Simulation summary

NH$_3$ adsorbed on the (10$\bar{1}$5) surface of Ru precovered with 1.2 chd per nm², 1.69 nm² cell, chd: 1,3-cyclohexadiene | r2SCAN+rVV10//rev-vdW-DF2 (remark: the same calculation in rev-vdW-DF2 missed its lab check on clean surfaces; the clean surface's cell may differ in width) | change in adsorption energy from the clean surface (positive if weaker): 0.30 eV
MoHCp(CO)3 adsorbed on Mo(110) precovered with 9.1 CO per nm², 1.75 nm² cell | rev-vdW-DF2 (remark: this method missed its lab check on clean surfaces; an adsorbed state may be short-lived; it may split as it lands) | change in adsorption energy from the clean surface (positive if weaker): 1.33 eV